Computed values

Sr₂PtZn₃Ga₄ in P-4m2, neutral V_Sr center, simulation box of 30 atoms
functional: DFT-PBEsol
density of states within about 0.4 eV of the Fermi level: 0.438 states/eV per atom

Co4Pd3Ni3 in P3m1, Cu substituting for Ni (next to 9 Ni and 3 Pd), 11.1% Cu
functional: DFT-r2SCAN
density of states within about 0.4 eV of the Fermi level: 0.962 states/eV per atom
spin polarisation near the Fermi level: -67.87 %
net spin moment of the cell: 31.92 μB
largest spin moment on one atom: 2.121 μB

Ti4Al3 in Cmmm
functional: vdW-DF2
density of states within about 0.4 eV of the Fermi level: 0.723 states/eV per atom

Ca2MnPd7P3 in I-4m2
functional: DFT-r2SCAN
density of states within about 0.4 eV of the Fermi level: 0.380 states/eV per atom
spin polarisation near the Fermi level: 4.78 %
largest spin moment on one atom: 4.256 μB

SrNiCuZn in R3m, Co_Ni center, substituted fraction x = 1/8
functional: WC
density of states within about 0.4 eV of the Fermi level: 0.562 states/eV per atom

Ti₆TaAlC₄ in P-6m2, neutral V_Ti center (site 2 of 3), simulation box of 48 atoms
functional: DFT-r2SCAN
density of states within about 0.4 eV of the Fermi level: 0.414 states/eV per atom

Ag₂CuSbTe₄ in I-42m
functional: DFT-r2SCAN
density of states within about 0.4 eV of the Fermi level: 0.415 states/eV per atom

Ca₂PdAu₃In₂ in P3m1, neutral V_Au center (next to 3 Au, 4 Ca, 3 In and 1 Pd), simulation box of 32 atoms
functional: DFT-r2SCAN
density of states within about 0.4 eV of the Fermi level: 0.431 states/eV per atom

TaNb₅Mo₆ in C2/m, Mn_Nb center (site 3 of 3), substituted fraction x = 1/10
functional: SG4
density of states within about 0.4 eV of the Fermi level: 0.680 states/eV per atom

2H-NbSe₂, Sb_Se center, substituted fraction x = 1/36
functional: rVV10
remark: doubtful: the cells may differ in a second way, such as a distortion that only some of them made, so their differences needn't come from the stated change
density of states within about 0.4 eV of the Fermi level: 0.748 states/eV per atom

TaNb₁₄Mo in P4/mmm, neutral V_Nb center (site 3 of 5), simulation box of 32 atoms
functional: DFT-PBEsol
density of states within about 0.4 eV of the Fermi level: 1.226 states/eV per atom

Ti₈Al₇Ge in Immm, two solute atoms near each other
functional: DFT-r2SCAN
density of states within about 0.4 eV of the Fermi level: 0.741 states/eV per atom
interaction energy of the pair (negative for attraction): 0.055 eV

CrFe₂AlC in P4/mmm
functional: DFT-HSE06
density of states within about 0.4 eV of the Fermi level: 0.317 states/eV per atom
spin polarisation near the Fermi level: -10.96 %
largest spin moment on one atom: 2.641 μB

IrCo₂Ni₃Si₆ in Pmm2, neutral V_Ni center (site 1 of 3), simulation box of 48 atoms
functional: DFT-PBEsol
density of states within about 0.4 eV of the Fermi level: 0.369 states/eV per atom
spin polarisation near the Fermi level: -14.80 %
net spin moment of the cell: 2.877 μB
largest spin moment on one atom: 0.389 μB

Hf₃S₃Se₂Te in P3m1, Bi_Te center, substituted fraction x = 1/4
functional: DFT-r2SCAN
density of states within about 0.4 eV of the Fermi level: 0.189 states/eV per atom

Ge₂SnTe₄ in P-1
functional: SG4
density of states within about 0.4 eV of the Fermi level: 0.394 states/eV per atom

Zr3C2Sn in P63/mmc
functional: HISS
density of states within about 0.4 eV of the Fermi level: 0.218 states/eV per atom

CrPd₅P in P4/mmm, Se_P center, substituted fraction x = 1/4
functional: TASK
density of states within about 0.4 eV of the Fermi level: 0.590 states/eV per atom
spin polarisation near the Fermi level: 61.51 %
net spin moment of the cell: 15.66 μB
largest spin moment on one atom: 3.846 μB

rutile WO2 in P42/mnm
functional: r²SCAN-L
density of states within about 0.4 eV of the Fermi level: 0.288 states/eV per atom

Y2Ni2Cu3 in C2/m, neutral Cu vacancy (6-fold site), 28-atom cell
functional: DFT-r2SCAN
density of states within about 0.4 eV of the Fermi level: 0.584 states/eV per atom

Hf₃Ge₂ in P4/mbm, Ta_Hf center (6-fold site), dopant: Ta, 16.7%
functional: DFT-HSE06
density of states within about 0.4 eV of the Fermi level: 0.423 states/eV per atom

BaMg₅Al₂ in Immm, Sr_Ba center, dopant: Sr, 25%
functional: rev-vdW-DF2
density of states within about 0.4 eV of the Fermi level: 0.429 states/eV per atom

Sc6Te3SeS2 in C2/m, neutral Sc-on-Te antisite (site 2 of 2), 36-atom cell
functional: DFT-r2SCAN
density of states within about 0.4 eV of the Fermi level: 0.589 states/eV per atom

Pt₈Au in I4/mmm, Pd_Pt center (next to 1 Au and 11 Pt), substituted fraction x = 1/24
functional: BEEF-vdW
density of states within about 0.4 eV of the Fermi level: 1.497 states/eV per atom